Crystal & System & Functional & WBI(Si–Sb_leaving) & IAO net charge q(Si) of the central atom [e] & Charge of the departing Sb atom in the intrinsic atomic orbital basis [e] & Wiberg bond index (WBI) for the incipient Si–O bond \\
\hline
first transition state in the aqueous cleavage of the Si-Sb bond of SiF3-SbH2 (a cluster model of antimony-doped silicon) by water & 3 further explicit waters, in pure water, associative path; at this point: Si-O forms and H transfer & ωB97M-V/SMD//B3LYP-D4 & 0.93 & 1.65 & 0.15 & 0.24 \\
the transition state in the aqueous oxidation of the Si-Sb bond of Si(OH)3-SbH2 (a cluster model of antimony-doped silicon) by peracetic acid & 3 further explicit waters, etchant at 1 mol/L, one-step oxidation; at this point: Si-O forms, Sb-O forms, Si-Sb breaks, O-O breaks and H transfer & ωB97M-V/SMD//B3LYP-D4 & 0.85 & 1.52 & 0.09 & 0.31 \\